Pb16PdZr3Ti12O48 in P4mm was studied in r2SCANh, where its theoretical Eg equals 1.92 eV.